First-principles data

compound, symmetry, system, theory, remark, net spin moment of the cell [μB], largest spin moment on one atom [μB]
Pb2ZrTiO6, Cm, "H substituting for O (next to 2 Zr), 1 in 18", AM05, doubtful, 0.460, 0.214
rhombohedral CsTlBr2, #166, "neutral vacant cesium site, 28-atom host supercell", DFT-PBEsol, -, 0.976, 0.072